First-principles data

Crystal, Space group, Method, DOS at the Fermi level [per eV per atom]
hexagonal Ba₂Ca₃Si₇, No. 189, DFT (r2SCAN), 0.24
Sr2Pd4InSb3, P-4m2, DFT (r2SCAN), 0.52
TiNi14Cu, P4/mmm, DFT (r2SCAN), 1.11
monoclinic Ca₂Mo₂Si₂C, No. 12, DFT (r2SCAN), 0.43
tetragonal Cu₅In, No. 123, DFT (r2SCAN), 0.30
tetragonal Pd₂CuAu, No. 123, DFT (r2SCAN), 0.49
Nb2Te3, P21/m, DFT (r2SCAN), 0.42
monoclinic Y₄Rh, No. 6, DFT (r2SCAN), 0.95